Q: What does PBE give for H2KLiTe2 (Pm, #6) (ε_[001] = -1.6%, uniaxial)?
A: The average volume per atom is 28.7 Å^3/atom.

Task: estimate the HSE06@PBE result for BNO2 (Pmm2, #25).
Answer: computed min. direct gap 2.512 eV

Q: What does MACE-MPA-0 (machine-learned potential) give for Cs2GaInSe4 (I-42m, #121)?
A: The second-order elastic constant C44 is 6.20 GPa, the ν_H is 0.281, the v_L (polycrystal) is 2.675 km/s, the polycrystalline transverse sound velocity is 1.476 km/s and the Θ_D (elastic) is 150.4 K.

Task: estimate the PBE+D3(BJ) result for moissanite-6H (CSi) ((0001)-plane biaxial strain: -0.8%).
Answer: computed min. direct gap 3.123 eV
As measured, unstrained CSi (cubic, F-43m) has a smallest direct gap of 6.0 eV (300 K).